Simulation summary

[vdW-DF-cx] pyrite-type RuO2: bulk modulus B0 = 307 GPa; vs expt.: bulk modulus 399 GPa (cubic Pa-3)
[rev-vdW-DF2] cubic UO2 (Fm-3m): bulk modulus B0 = 211 GPa; vs expt.: bulk modulus 212 GPa (cubic, 293 K, polycrystal average from single-crystal data)
[HSE06, Reuss's bound, as under hydrostatic pressure] tetragonal Li2B4O7 (I41cd): bulk modulus B0 = 38 GPa
[r2SCAN+rVV10, Reuss's bound, as under hydrostatic pressure] orthorhombic MgBaF4 (Cmc21): bulk modulus B0 = 57 GPa; vs expt.: bulk modulus 60.65 GPa (orthorhombic, 293 K, adiabatic, Hill average of measured single-crystal constants, ultrasonic pulse)
[BEEF-vdW] wurtzite CuH: bulk modulus B0 = 94 GPa; vs expt.: bulk modulus 72.5 GPa (298 K, DAC XRD compression)
[AM05] A15 V3Ge (Pm-3n): bulk modulus B0 = 203 GPa; vs expt.: bulk modulus 176.7 GPa (A15, 4 K, adiabatic)
[r2SCAN+D3] hexagonal Be (P63/mmc): bulk modulus B0 = 130 GPa; vs expt.: bulk modulus 120.4 GPa (300 K)
[HSE06+D3] cubic PbCsCl3: bulk modulus B0 = 25 GPa; vs expt.: bulk modulus 20.5 GPa (cubic perovskite, 323 K, adiabatic, from single-crystal constants, pulse ultrasonic elastic constants)